HISS run on amorphous In-Ga-O (In:Ga = 3:1) containing one interstitial O2 molecule, at the edge of a void, where it stays an S = 1 O2 molecule at net charge 0, neither O attached to a metal atom (remark: a learned potential made the glass; not checked against measurements, and a related check on crystals missed; one site in one model) finished: transition level below conduction band (0/-2) = 0.77 eV, transition level below conduction band (0/-1) = 0.93 eV, transition level below conduction band (-1/-2) = 0.60 eV
DD-RSH-CAM run on antimonselite (Sb2Se3), point defect In_Sb, Wyckoff 4c, CN = 5 (Se), d_avg = 2.84 Å (remark: a charge may not be stable; a lower state may be missing) finished: transition level below conduction band (0/-2) = 0.18 eV
DD-PBE0 run on a-Ga-Zn-O (Ga:Zn = 1:5) containing an H_i defect, averaged over samples (remark: a learned potential made the glass; not checked against measurements) finished: transition level below conduction band (+1/-1, between each charge's most stable site, counting only the hydride at -1) = -0.14 eV
DFT (r2SCAN) run on amorphous In-Ga-O (In:Ga = 1:5) containing one interstitial O2 molecule, at the edge of a void, where it stays an S = 1 O2 molecule at net charge 0, neither O attached to a metal atom (remark: a learned potential made the glass; not checked against measurements, and a related check on crystals missed; one site in one model) finished: transition level below conduction band (0/-2) = 0.80 eV, transition level below conduction band (0/-1) = 1.10 eV, transition level below conduction band (-1/-2) = 0.51 eV